DFT results

Task: estimate the DFT (r2SCAN) result for a neutral P self-interstitial in In2Al3P2As3 in C2 (cell size N_atoms = 30).
Answer: computed ε(lowest unoccupied) − ε(highest occupied) 0.484 eV

Task: estimate the DFT (LDA) result for Pb substituting for As in Sb2AsS2 in C2/m (1 in 6).
Answer: computed ε(lowest unoccupied) − ε(highest occupied) 0.000 eV

Task: estimate the hybrid DFT (HSE06) result for Ag substituting for Zn (site 1 of 2) in ordered Mg0.25Zn0.75Se in I-42m (1 of 12 replaced).
Answer: computed ε(lowest unoccupied) − ε(highest occupied) 0.000 eV

Q: What does DFT-PBEsol give for neutral antisite Te on the Ge sublattice (site 5 of 6) in Ge6STe5 in P1 (cell size N_atoms = 24)?
A: The computed ε(lowest unoccupied) − ε(highest occupied) is 0.000 eV.